Simulation summary

Task: estimate the r2SCAN result for the Ba4In2O (1 0 3) surface (space group No. 141).
Answer: WF 2.34 eV